Simulation summary

Compound & Space group & System & Method & Phonon resistivity ρ$_{ph}$ perpendicular to c at T = 300 K [μΩ·cm] & Phonon-limited resistivity along the c axis at 300 K [μΩ·cm] & Electron-phonon coupling constant λ & Electron mean free path (EMFP) at 300 K [nm] \\
\hline
RhPtCu$_4$ & P4/mmm & - & r2SCAN & 6.939 & 12.99 & 0.258 & 12.21 \\
TiPtNi$_2$ & P4/mmm & - & r2SCAN & 11.56 & 15.04 & 0.067 & 41.08 \\
SrCu2Ge & R-3m & on the lattice of SrCu2Sn & PBEsol & 25.04 & 66.03 & 0.445 & 7.215 \\
HfTaInAl & P4mm & - & r2SCAN & 14.59 & 25.44 & 0.266 & 10.57 \\